- OH-terminated α-cristobalite SiO2(101) with 4.9 single Si-OH groups per nm², band of the bend of CH bonded to two C and Hf (mixed with the Si-O stretch of OH bonded to Si; the 5th highest in wavenumber of 6 such; 5 modes per cell) at the reacting site after the step O-H* + HfCp2Cl2 → O-Hf(C5H5)2Cl* + HCl, 1.6 nm² per periodic cell: r2SCAN+rVV10 (remark: not checked against measurements; the product may have lower forms) infrared intensity (per cell, field normal to the surface) 89 km/mol
- thermal ALD of tungsten on W(110) with WCl6 as the precursor, followed by HI and then H2, doses: 10 Pa for 2 s then 100 Pa for 10 s then 100 Pa for 10 s, with 5 s purges: a mean-field microkinetic model on rev-vdW-DF2 (worse than guessing on published processes) (remark: this model missed its lab check; no growth of W; that may be false, as this functional puts deposition too far uphill) net W growth per cycle (100 °C) 0.00 atoms/nm², net W growth per cycle (200 °C) 0.00 atoms/nm²
- the reaction RhCp(CO)2* → RhCp(CO)* + CO* on Rh(211): harmonic transition-state theory on RPBE//rev-vdW-DF2 (remark: an adsorbate's ring lies on the surface, and has nearly left its metal; the path may not begin at the reactant's pose; it probably has a faster way to split) log10 of the backward rate constant in s⁻¹ (300 °C, per site at unit coverages) 8.6
- sinoite (Si2N2O), C_i, at the energy minimum of the migration path: HSE06 hybrid DFT (remark: a rival form or path lies close; not checked against measurements) lowest principal value of the elastic dipole (positive if it expands the crystal) (charge -2, Fermi level at the valence band top) 4.4 eV, middle principal value of the elastic dipole (positive if it expands the crystal) (charge -2, Fermi level at the valence band top) 11.7 eV, highest principal value of the elastic dipole (positive if it expands the crystal) (charge -2, Fermi level at the valence band top) 16.9 eV